| Compound | System | Functional | Remark | Thermodynamically stable charge state with EF at the valence band maximum of amorphous In2O3 [e] | Equilibrium defect charge in the n-type limit, EF = EC of amorphous In2O3 [e] |
|---|---|---|---|---|---|
| O-deficient site (V_O) with 2 F added, close to the a-HfO2/a-In2O3 interface | depth in a-HfO2 = 2.0 Å, relative to interface 1 | HSE06 | one site in one model; shallow levels aren't counted | 1 | 0.00 |